MgPtSi in Pnma was studied in r²SCAN, from the optical spectrum, where its plasma frequency of the Drude term equals 5.15 eV.

PrNdW2N6 in R3 was studied in r²SCANh, where its ρ equals 9.65 g/cc and its signed distance to the hull of all other phases (positive above) equals 0 meV per atom.

Within DD-r²SCANH with spin-orbit coupling, monoclinic KNaCu6S4 (potassium sodium copper sulfide) in Cm is found to have a theoretical band-gap energy of 1.43 eV.

monoclinic TiS3 (titanium sulfide) in P21/m was studied in r²SCAN+rVV10, where its rigidity modulus equals 27 GPa and its Young modulus equals 68 GPa.

triclinic AlHfBO5 in P-1 was studied in r2SCAN, where its heat of formation equals -3.21 eV atom⁻¹.

Cs2Ni2Mo3O12 in P213 (temperature: 300, mass of: Cs, mass: 23.0) was studied in Boltzmann equation in r²SCAN+U, with Cs's mass set to 23, where its r2SCAN+U BTE mode-averaged phonon linewidth normalized by frequency at 300 K with mass substitution on one element equals 5.00 %, its fraction of κL due to wave-like tunneling at 300 K from the r2SCAN+U Boltzmann transport equation with one element's atomic mass altered equals 57.16 %, its four-phonon scattering fraction for heat-carrying phonons at 300 K (BTE, r2SCAN+U, one element's mass changed) equals 24.7 % and its mean free path Λ50 at which the normalised cumulative κ_lat reaches 0.5 (r²SCAN+U BTE, one element's mass modified, T = 300 K) equals 26.0 nm.

hexagonal W2Si3As3SeS3 in P-6 (temperature: 300) was studied in HSE06+D3, where its κL,c (300 K, BTE, HSE06) equals 2.91 W/(m K).

Within r²SCAN+rVV10, a (110)-oriented surface of monoclinic Li6Sn4S5 (lithium tin sulfide) in C2/m is found to have a surface formation energy of 0.47 J m⁻².

monoclinic CaNi4O8 (calcium nickel oxide) in P21/m was studied in r²SCAN+U, where its ρ equals 5.04 g/cc.

Within r²SCAN+rVV10, orthorhombic B3ON2F in Pmmn is found to have a magnetic moment per atom of 0.00 Bohr magnetons per atom.

Within r2SCAN, hexagonal HoV6Sn6 intermetallic in P6/mmm is found to have a bulk elastic modulus of 129 GPa.

orthorhombic Sc3SiSe2 in Immm was studied in phonons alone in r²SCAN, at 300 K, where its electron MFP at 300 K from r²SCAN equals 10.6 nm.

A (110)-oriented surface of orthorhombic Ti2Sn3O10 (titanium tin oxide) in Pca21 was studied in r2SCAN, where its surface formation energy equals 1.42 J m⁻².

Measurements on SnO2 (P42/mnm) find a thermal conductivity of 51.4 W/(m K) (tetragonal, single crystal, along c, 298 K, laser flash). rutile SnO2 (temperature: 300, grain: 20) was studied in r2SCAN, where its lattice thermal conductivity κL in the c direction at 300 K from the phonon BTE with the r2SCAN functional equals 59.88 W/(m K).

Within PBEsol, a (310)-oriented surface of cubic AgIn3 intermetallic in Pm-3m (remark: perhaps lowered by a distortion) is found to have a surface formation energy of 0.44 J m⁻².

Within r2SCAN, a (100)-oriented surface of orthorhombic TaNiB2 (tantalum nickel boride) in Pnma (non-spin-polarized) is found to have a surface formation energy of 3.19 J m⁻².